Calculated properties

Task: estimate the DFT-r2SCAN result for the (101) surface of Ga2GeSe [I-42d] (remark: may be polar).
Answer: surface energy 0.8 J m⁻²

Task: estimate the r²SCAN+D4 result for the (0001) surface of As2Sb6Te3 [R-3m].
Answer: surface energy 0.2 J m⁻²

Task: estimate the r²SCAN+rVV10 result for the (102) surface of ZrP2 [Pnma].
Answer: surface energy 1.4 J m⁻²

Q: What does DFT-r2SCAN give for the (40-1) surface of TiV4W [C2/m]?
A: The surface energy is 2.6 J m⁻².

Q: What does DFT-r2SCAN give for the (011) surface of Li5Cu2Ni3O10 [P-1]?
A: The surface energy is 1.3 J m⁻².

Task: estimate the r²SCAN+rVV10 result for the (132) surface of CFe2SiTh [Cmcm].
Answer: surface energy 2.3 J m⁻²

Task: estimate the DFT-r2SCAN result for the (021) surface of N32Ta15WZn8 [Cm].
Answer: surface energy 1.6 J m⁻²

Q: What does DFT-PBEsol give for the (010) surface of Ba7Ca(O2)8 [Cm]?
A: The surface energy is 0.8 J m⁻².

Task: estimate the r²SCAN+U result for the (121) surface of FeGaMgO4 [Imma] (remark: may be polar).
Answer: surface energy 1.6 J m⁻²

Q: What does r²SCAN+rVV10 give for the (011) surface of CuKSe4 [P212121]?
A: The surface energy is 0.3 J m⁻².

Q: What does DFT-r2SCAN give for the (105) surface of Zn2GeSe4 [I-4] (remark: may be polar)?
A: The surface energy is 0.6 J m⁻².

Q: What does r²SCAN+rVV10 give for the (310) surface of InSb2Se [P4/mmm]?
A: The surface energy is 0.5 J m⁻².

Task: estimate the r²SCAN+rVV10 result for the (10-14) surface of alpha-lithium aluminium oxide [R-3m].
Answer: surface energy 1.3 J m⁻²

Task: estimate the DFT-r2SCAN result for the (111) surface of AgBi2Y [P4/nmm].
Answer: surface energy 0.6 J m⁻²

Task: estimate the DFT-r2SCAN result for the (100) surface of CaHf4N6 [C2/m] (remark: may be polar).
Answer: surface energy 2.1 J m⁻²

Task: estimate the DFT-r2SCAN result for the (10-2) surface of U2V2O11 [P21/c].
Answer: surface energy 0.4 J m⁻²

Task: estimate the DFT-r2SCAN result for the (100) surface of NaGdO2 [I41/amd].
Answer: surface energy 0.8 J m⁻²

Q: What does r²SCAN+rVV10 give for the (110) surface of Li2PdSb [Fm-3m]?
A: The surface energy is 0.7 J m⁻².

Task: estimate the r²SCAN+rVV10 result for the (001) surface of AsSbSe3 [Pnma].
Answer: surface energy 0.2 J m⁻²

Task: estimate the DFT-r2SCAN result for the (111) surface of hafnium oxysulfide [P213].
Answer: surface energy 0.9 J m⁻²

Q: What does DFT-r2SCAN give for the (14-50) surface of La3Au4 [R-3]?
A: The surface energy is 0.9 J m⁻².

Task: estimate the DFT-r2SCAN result for the (20-1) surface of Nb2RuTa3 [C2/m].
Answer: surface energy 2.6 J m⁻²

Task: estimate the r²SCAN+rVV10 result for the (110) surface of indium orthovanadate [I-4] (remark: perhaps lowered by a distortion).
Answer: surface energy 0.8 J m⁻²

Task: estimate the DFT-PBEsol result for the (010) surface of Nb2Ta3Ti [Cmmm].
Answer: surface energy 2.4 J m⁻²